First-principles data

1. GaBr$_3$Cl$_6$ (No. 148), element: Cl: r2SCAN+rVV10 electric field gradient V$_{zz}$ at the Cl site 20.66 10²¹ V/m², η$_Q$(Cl) 0.85, ³⁵Cl NQCC 40.82 MHz, ³⁵Cl nuclear quadrupole resonance frequency 22.75 MHz
2. K2PtCl6-type Rb$_2$TeCl$_6$: r2SCAN electric field gradient V$_{zz}$ at the Cl site 15.67 10²¹ V/m², η$_Q$(Cl) 0.00, ³⁵Cl nuclear quadrupole resonance frequency 15.48 MHz, ³⁵Cl NQCC 30.96 MHz
3. BrCl$_6$ (No. 177): r2SCAN+rVV10 electric field gradient V$_{zz}$ at the Cl site 52.91 10²¹ V/m², η$_Q$(Cl) 0.11, ³⁵Cl nuclear quadrupole resonance frequency 52.36 MHz, ³⁵Cl NQCC 104.53 MHz
4. AlSCl$_7$ (No. 160): r2SCAN+D4 electric field gradient V$_{zz}$ at the Cl site 40.78 10²¹ V/m², η$_Q$(Cl) 0.02, ³⁵Cl nuclear quadrupole resonance frequency 40.28 MHz, ³⁵Cl NQCC 80.56 MHz
5. ICl (P21/c): r2SCAN+rVV10 electric field gradient V$_{zz}$ at the Cl site 34.21 10²¹ V/m², η$_Q$(Cl) 0.06, ³⁵Cl nuclear quadrupole resonance frequency 33.81 MHz, ³⁵Cl NQCC 67.59 MHz
6. NO$_3$Cl (No. 4): r2SCAN electric field gradient V$_{zz}$ at the Cl site 60.51 10²¹ V/m², η$_Q$(Cl) 0.09, ³⁵Cl nuclear quadrupole resonance frequency 59.84 MHz, ³⁵Cl NQCC 119.53 MHz
7. GeBr$_5$Cl (No. 5): r2SCAN electric field gradient V$_{zz}$ at the Cl site 51.73 10²¹ V/m², η$_Q$(Cl) 0.01, ³⁵Cl nuclear quadrupole resonance frequency 51.09 MHz, ³⁵Cl NQCC 102.19 MHz
8. AuCl2 (P-1): r2SCAN electric field gradient V$_{zz}$ at the Cl site 34.59 10²¹ V/m², η$_Q$(Cl) 0.06, ³⁵Cl nuclear quadrupole resonance frequency 34.19 MHz, ³⁵Cl NQCC 68.33 MHz
9. RbAsCl$_6$ (No. 148): r2SCAN electric field gradient V$_{zz}$ at the Cl site 30.39 10²¹ V/m², η$_Q$(Cl) 0.08, ³⁵Cl nuclear quadrupole resonance frequency 30.04 MHz, ³⁵Cl NQCC 60.03 MHz
10. Cl$_2$O (No. 141): r2SCAN electric field gradient V$_{zz}$ at the Cl site 63.72 10²¹ V/m², η$_Q$(Cl) 0.06, ³⁵Cl nuclear quadrupole resonance frequency 62.98 MHz, ³⁵Cl NQCC 125.88 MHz